At the DFT-r2SCAN level, Sc3S4 (scandium sulfide) (I4/mmm, no. 139) shows a formation energy of -2.17 eV per atom.

According to DFT-r2SCAN, Ba4ZnO (barium zinc oxide) (Cmcm, no. 63) has a largest atomic moment of 0.23 μB, a magnetisation of 0.00 T, a size of the spin polarisation at Fermi level of 0.00 % and a lead of parallel spins over the best other order of -29 meV per magnetic atom.

According to r2SCAN+DMFT at 600 K with a fixed double counting, Fe5Ni7 intermetallic (P4/mmm, no. 123) (double counting: fixed, bands: r2scan, kelvin: 600) has a resistivity's change with a tenth of the assumed scattering rate of 6 %, a paramagnet's power factor at 600 K by DMFT of 0.4 μW/(cm K²) and a paramagnet's electronic thermal conductivity at 600 K by DMFT of 18.2 W/(m K).

According to DFT-r2SCAN, KLaSi(CN2)4 (P2_12_12, no. 18) has an electronic permittivity by r2SCAN of 3.08.

According to perturbation theory (r2SCAN), LuZnGaO4 (R3m) has an electronic permittivity, as AMSET was given it of 3.9.

At the DFT-r2SCAN level, ErCr4Al8 intermetallic (I4/mmm, no. 139) shows a shear modulus of 87 GPa and a Young's modulus of 202 GPa.

At the DFT-r2SCAN level, K2PbIn2O6 (potassium lead indium oxide) (Cmcm, no. 63) shows a volume of 16.1 Å³ per atom.

At the AMSET without the carriers' screening of phonons (r2SCAN's bands fitted to HSE06's, with spin-orbit coupling) level, MgCdSeS (Pna21) (temperature: 600, bands: hse06, carriers: electrons, doping: 19) shows a mobility of electrons at 600 K by AMSET of 53 cm²/(V s), a mobility of electrons at 600 K by AMSET along the second-best axis of 53 cm²/(V s), a share of polar phonons in the pure crystal's scattering of electrons at 600 K of 96 %, a rate at which polar phonons scatter electrons in the pure crystal at 600 K of 140.9 per ps, a mobility with 10¹⁹ electrons per cm³ at 600 K by AMSET of 43 cm²/(V s) and a conductivity with 10¹⁹ electrons per cm³ at 600 K by AMSET of 69 S/cm.

According to DFT-HSE06, K2HgSe2 (potassium mercury selenide) (I4/mmm, no. 139) has a computed least direct gap of 2.62 eV, a computed band gap with spin-orbit coupling of 2.36 eV, a density of 3.73 g/cm³ and an energy above competing phases of -48 meV/atom.

According to DFT-r2SCAN, a (0001)-oriented surface of Bi6IrO12 (bismuth iridium oxide) (R-3, no. 148) (remark: perhaps lowered by a distortion) has a surface energy of 0.40 J/m².

According to DFT-r2SCAN, SrAl2S4 (Cccm) has a shear modulus of 25 GPa and a Young's modulus of 63 GPa.

According to r2SCAN+rVV10, with independent particles, Hf2PSe2 (R-3m) has a film's extinction coefficient k at 365 nm of 1.52 and a film's refractive index n at 365 nm of 3.16.

At the r2SCAN+rVV10 level, Tl2HgSnS4 (thallium mercury tin sulfide) (I-42m, no. 121) shows a bulk modulus of 34 GPa.

At the PBEsol against the same mixture relaxed again level, KLiSO4 (Pna21) (compare: mixture) shows an energy in PBEsol above the mixture of its competing phases of -5 meV per atom.

According to r2SCAN+D4, 1T-rhodium ditelluride (P-3m1, no. 164) has a spin polarisation of the current, negative for the minority spin of 0.00 %, a root-mean-square Fermi velocity of 6.95 10⁵ m/s, a plasma frequency along a of 5.74 eV, a plasma frequency along b of 5.74 eV, a plasma frequency along c of 4.27 eV and a lowest plasma frequency of any direction of 4.27 eV.

According to G0W0 with spin-orbit coupling, Zn2GeSiAs4 (I-4) has a computed band gap of 1.43 eV.